{"formula": "Ca2NH", "sg": "Fd-3m", "xc": "r2SCAN meta-GGA", "shear modulus [GPa]": 44, "Young's modulus E [GPa]": 105}
{"formula": "La2Y2O5(O2)", "sg": "C2/m", "xc": "r2SCAN meta-GGA", "shear modulus [GPa]": 50, "Young's modulus E [GPa]": 134}